First-principles data

According to r²SCAN, Co at the Σ13 (31-40)[0001] STGB in hcp Ru (1 solute atom per 0.83 nm²) (remark: not checked against measurements; the host has moments that may be an artifact) has a free-surface segregation energy from a substitutional site in bulk Ru (negative if bound) (solute left where the cleavage finds it) of -0.71 eV. At the r²SCAN level, an interstitial S atom in quartz (SiO2) [No. 154] (lowest-energy structure on the migration pathway) (remark: a rival form or path lies close; not checked against measurements) shows a relaxation volume (charge -2, Fermi level at the valence band top) of 34.0 Å³ and a relaxation volume (charge -2, Fermi level at the conduction band bottom) of 4.2 Å³. At the rev-vdW-DF2 level, the Pt(111) slab with a single Sb-for-Pt substitution at 2.3 Å depth (remark: this method missed its lab check on pure metals) shows a substitution energy (Sb taken from gaseous SbH3 minus 3/2 H2, Pt returned to solid Pt) of -2.42 eV and a segregation energy (from the like site 4.6 Å deep, negative if this site is favored) of -0.35 eV. According to harmonic transition-state theory on r2SCAN+rVV10//rev-vdW-DF2, the reaction CH3NC(CH3)NCH* → CH3NC(CH3)NC* + H* on Cu(111) (remark: the same calculation in rev-vdW-DF2 missed its lab check on barriers) has a log10 of the forward rate constant in s⁻¹ (200 °C) of 4.4, a log10 of the forward rate constant in s⁻¹ (300 °C) of 6.0, a log10 of the forward rate constant in s⁻¹ (400 °C) of 7.2 and a log10 of the backward rate constant in s⁻¹ (300 °C, per site at unit coverages) of 6.2. At the harmonic transition-state theory on RPBE//rev-vdW-DF2 level, the surface step CH2CCH2* + O* → CH2CCH* + OH* on the (321) face of molybdenum shows a log10 of the forward rate constant in s⁻¹ (200 °C, per site at unit coverages) of 2.3, a log10 of the forward rate constant in s⁻¹ (300 °C, per site at unit coverages) of 4.2, a log10 of the forward rate constant in s⁻¹ (400 °C, per site at unit coverages) of 5.5 and a log10 of the backward rate constant in s⁻¹ (300 °C, per site at unit coverages) of 2.7. According to r²SCAN, a Ga atom (bonded to 4 O; 3.76 Å from the defect) at an O vacancy holding two H (charge 0; as two H on metals; the missing O was bonded to 3 In; nearest metals In at 2.1 Å, In at 2.1 Å, In at 2.1 Å, Ga at 3.2 Å and Zn at 3.7 Å) in amorphous 1:2:1 indium-gallium-zinc oxide (remark: not checked against measurements; a learned potential made the glass; with the core hole its sign may differ) has an initial-state Ga 1s binding-energy shift (relative to its element's mean in the defect-free film) of -0.32 eV and an initial-state Ga 1s binding-energy shift (relative to the same atom without the defect) of 0.14 eV. At the transition-state theory on PBE0-D3(BJ) level, the gas-phase reaction Nb(NtBu)(NMe2)3 → Nb(NtBu)H(NMe2)2 + MeN=CH2 (remark: not checked against measurements; the saddle lies below the separated products) shows a log10 of the high-pressure rate constant in s⁻¹ (200 °C) of -7.8, a log10 of the high-pressure rate constant in s⁻¹ (300 °C) of -4.1 and a log10 of the high-pressure rate constant in s⁻¹ (400 °C) of -1.4. At the r2SCAN-D4//ωB97X-D3(BJ) level, the gas-phase dissociative ionization e⁻ + BiPh3 → BiPh2 + Ph⁺ + 2 e⁻ (remark: not checked against measurements) shows a thermochemical threshold energy at 0 K of 10.65 eV. According to LAK on r2SCAN geometries, an In atom (bonded to 6 O; 2.68 Å from the defect) at interstitial H (charge +1; as a hydroxyl; nearest metals Zn at 2.4 Å, Zn at 2.6 Å, In at 2.7 Å, Ga at 3.0 Å and In at 3.0 Å) in InGaZnO4 (amorphous, quench rate = 270 K/ps) (remark: such values missed their lab check, which had only other elements; a learned potential made the glass; includes a lasting rearrangement of the glass) has a quadrupole coupling C_Q of ¹¹⁵In of 186 MHz. According to rev-vdW-DF2, solid Cu2(C10H19N2)2 (C10H19N2 has SMILES CC(C)(C)N=C1CCC(C)(C)[N-]1) (molecular crystal, space group P21/c, 2 formula units per primitive cell) (remark: this method missed its lab check on differences between like compounds; melting and decomposition are ignored; this method overstates metal-organics' vapor pressures, on average over tenfold; a very soft mode may overstate the entropy and pressure; this functional's sublimation energies depend on the pseudopotentials) has a log10 of the vapor pressure in Pa (25 °C) of -9.1, a log10 of the vapor pressure in Pa (200 °C) of 0.7, a log10 of the vapor pressure in Pa (250 °C) of 2.3, a log10 of the vapor pressure in Pa (300 °C) of 3.6 and a sublimation temperature at a vapor pressure of 1 Torr of 517 K. According to harmonic transition-state theory on rev-vdW-DF2, the CHCHCHCC* → CHCHCH* + C2* reaction on nickel-terminated δ-Ni2Si(100) (axes b < a < c) (remark: this method missed its lab check on barriers) has a log10 of the forward rate constant in s⁻¹ (200 °C) of -0.2, a log10 of the forward rate constant in s⁻¹ (300 °C) of 2.1, a log10 of the forward rate constant in s⁻¹ (400 °C) of 3.8 and a log10 of the backward rate constant in s⁻¹ (300 °C, per site at unit coverages) of 4.2. At the transition-state theory on r2SCAN+rVV10 level, the reaction Ge2H6(g) → GeH3* + GeH3* (dissociative adsorption; GeH3 goes to the Si atom and GeH3 to the P atom) at the two atoms of one dimer (bare Si and bare P) on otherwise hydrogen-terminated Si(001) 2x1 surface (in-plane supercell area 2.36 nm²) (remark: this method missed its lab check on barriers) shows a log10 of the rate constant of crossing the barrier in s⁻¹ (from the adsorbed state, 800 °C) of 9.9 and a log10 of the rate constant of crossing the barrier in s⁻¹ (from the adsorbed state, 1000 °C) of 10.4. At the r²SCAN level, antipolar Pbca Hf0.5Zr0.5O2 co-doped with 12.5% Al and 6.25% Ce on the cation sublattice and charge-compensated by 3.12% vacancies on the O sublattice (σ = 0, single SQS configuration, Hf13Zr13Al4Ce2O62) (remark: not checked against measurements) shows a shortest edge of the pseudocubic cell of 5.029 Å, a middle edge of the pseudocubic cell of 5.072 Å and a longest edge of the pseudocubic cell of 5.215 Å. At the LAK + Boltzmann transport with a constant relaxation time level, ScRhGe [Pnma] (r2SCAN structure, axes b < a < c) (remark: the same calculation in r2SCAN missed its lab check on Hall coefficients for a constant mean free path; the mean Hall coefficient's sign depends on the scattering that is assumed) shows an ordinary weak-field Hall coefficient at 295 K (negative if electron-like) (field along a) of 4.50 ×10⁻¹⁰ m³/C, an ordinary weak-field Hall coefficient at 295 K (negative if electron-like) (field along b) of 2.62 ×10⁻¹⁰ m³/C, an ordinary weak-field Hall coefficient at 295 K (negative if electron-like) (field along c) of -3.48 ×10⁻¹⁰ m³/C and an ordinary weak-field Hall coefficient at 295 K (negative if electron-like) (averaged over directions) of 1.21 ×10⁻¹⁰ m³/C. According to B2GP-PLYP-D3(BJ)//ωB97X-D3(BJ), gaseous Si(iPr)Cl2 (name: dichloro(isopropyl)silicon) (remark: not checked against measurements) has a vertical ionization energy of 8.14 eV, an adiabatic ionization energy of 7.06 eV, a vertical electron affinity of 1.24 eV and an anion vertical detachment energy of 2.87 eV. At the HSE06-D3(BJ)//r2SCAN+rVV10 level, the reaction O-H* + Hf(NMe2)4 → O-Hf(NMe2)3* + HNMe2 (with further changes of bonds; Hf(NMe2)4 = tetrakis(dimethylamido)hafnium) on OH-functionalized 4H-SiC(0001) with one group on each top-layer Si atom (in-plane cell area 0.98 nm²) (remark: not checked against measurements; includes a surface proton's move; on the hexagonally stacked one of this polytype's two terraces) shows a reaction energy (from the separated reactants to the separated products, with the surface annealed) of -3.15 eV.